Calculated properties

Formula & Symmetry & Case & Method & Remark & Formation energy [eV/atom] \\
\hline
AlTaSe3S & C2/m & - & rev-vdW-DF2 & - & -0.81 \\
YNbAsO & P4/nmm & - & TM & doubtful: it includes the strain energy of another functional's geometry & -2.01 \\
Sr$_2$CdO$_3$ & Immm & - & OFR2 & doubtful: it includes the strain energy of another functional's geometry & -2.26 \\
Mg$_4$PdPtH$_8$ & Cmmm & - & DFT (LDA) & doubtful: it includes the strain energy of another functional's geometry & -0.42 \\
Ti10B5CSi4 & Pm & - & DFT-HSE06 & doubtful: it includes the strain energy of another functional's geometry & -0.61 \\
Ni3PtTiSi3 & Cmm2 & - & DFT-PBEsol & - & -0.49 \\
CdSiSbAs & I212121 & - & DFT-HSE06 & - & -0.08 \\
Cd3Hg2STe4 & R3m & - & DFT-HSE06 & - & -0.47 \\
Ta$_2$S & - & 2D slab & DFT-PBEsol & doubtful: it includes the strain energy of another functional's geometry & -0.63 \\
Sc$_2$Te$_3$ (scandium sesquitelluride) & R$\bar{3}$c & - & PET-OMat-S (machine-learned potential) & - & -1.20 \\
Gd$_2$Pd$_6$In & P$\bar{3}$m1 & - & MACE-MPA-0 (machine-learned potential) & - & -0.74 \\
AgSn$_4$ & Ccce & - & WC & doubtful: it includes the strain energy of another functional's geometry & -0.01 \\
Cd$_2$Zn$_3$S$_3$Se$_2$ & Imm2 & - & r²SCAN+SOC & doubtful: it includes the strain energy of another functional's geometry & -0.86 \\
NiGaSnSiO6 & R3 & - & DFT (LDA) & doubtful: it includes the strain energy of another functional's geometry & -1.85 \\
YScInAl & F$\bar{4}$3m & - & r²SCAN+SOC & - & -0.49 \\
InAl$_5$PAs$_5$ & Cm & - & WC & - & -0.44 \\
In$_2$Bi$_2$S$_2$SeTe$_3$ & Imm2 & - & MACE-MPA-0 (machine-learned potential) & - & -0.16 \\
In$_4$AlP$_2$As$_3$ & Cm & - & PET-OMAD-S (machine-learned potential) & - & -0.25 \\
NiAg$_2$Ir$_4$ & Cm & - & BLYP & doubtful: it includes the strain energy of another functional's geometry & 0.42 \\
ScHf$_5$C$_6$ & C2/m & - & r²SCAN+SOC & doubtful: it includes the strain energy of another functional's geometry & -1.04 \\
trigonal Na$_3$InCl$_6$ & - & - & SevenNet-l3i5 (machine-learned potential) & - & -1.58 \\
V$_5$Cr$_3$ & P4/mmm & - & r²SCAN+rVV10 & doubtful: it includes the strain energy of another functional's geometry & 0.02 \\
Rb$_3$OI & P6$_3$/mmc & - & DFT-r2SCAN & - & -1.42 \\
Ta2WMo5N8 & P3m1 & - & AM05 & doubtful: it includes the strain energy of another functional's geometry & -0.84 \\
Sc$_3$Ru$_2$NiSn$_3$ & P$\bar{6}$2m & - & DFT-HSE06 & doubtful: it includes the strain energy of another functional's geometry & -0.69 \\
SrMgZn2 & R-3m & - & DFT-r2SCAN & doubtful: it includes the strain energy of another functional's geometry & -0.17 \\
Rb$_2$ZrCl$_6$ (rubidium hexachlorozirconate) & I4/m & - & DFT-r2SCAN & - & -2.29 \\
HfPt$_2$S$_3$Se$_3$ & Cm & - & r²SCAN+D3(BJ) & - & -0.83 \\
Hf$_5$S$_8$Se$_2$ & C2/m & - & rVV10 & - & -1.61 \\
BaZn$_2$O$_3$ & Immm & - & DFT-PBEsol & - & -1.87 \\
TiTa2W4 & C2/m & - & PET-MAD-S 1.6 (machine-learned potential) & - & -0.06 \\
Co$_2$AsTe$_2$ & P6$_3$/mmc & 2D slab, 1-layer & rVV10 & - & -0.07 \\